DFT results

amorphous SiO2 with a surface OH density of 4.1 nm⁻², F atom (in a molecule with no bond to the surface; bonded to Cl; accepting an H bond from O; one of 2 alike) of intact adsorbed ClF3, coverage 0.69 per nm² by r2SCAN ΔSCF on r2SCAN+rVV10 geometries (remark: not checked against measurements; one small patch, and a learned potential made the glass; the surface is metastable, as it has a lower form) -> F 1s core-level shift vs. gas-phase ClF3 (F bonded to Cl, F–Cl bond length 1.71 Å) -1.39 eV, initial-state part of the F 1s shift (relative to F bonded to Cl in gaseous ClF3, F-Cl 1.71 Å) -0.16 eV, final-state (screening) part of the F 1s shift (relative to F bonded to Cl in gaseous ClF3, F-Cl 1.71 Å) -1.23 eV
H2O2 on the chlorinated monoclinic HfO2(-111) slab, terminal Cl at 2.3 nm⁻² and bridging Cl at 6.9 nm⁻², coverage 0.76 per nm², intact by RPBE-D3//r2SCAN+rVV10 (remark: not checked against measurements) -> adsorption energy, defined as E(adsorbate/surface) − E(surface) − E(free adsorbate) -0.27 eV